Task: estimate the HSE06 result for a (010) film of Mn2GeO4 (about 14 Å thick, with Co for the outermost Mn) (remark: doubtful).
Answer: electron affinity χ 3.80 eV

Task: estimate the LDA result for a neutral Mn antisite on the Ca site (Mn_{Ca}) in a sheet of MnCa2Br6 (27-atom cell).
Answer: electron affinity χ 4.63 eV

Q: What does rVV10 give for an ultrathin sheet of Mo3S2Se4 (space group No. 8) (2 layers) (remark: doubtful)?
A: The electron affinity χ is 3.98 eV.

Task: estimate the PBEsol result for the (110) surface of LaSO (space group Cmce) (10.7 Å film).
Answer: electron affinity χ 1.78 eV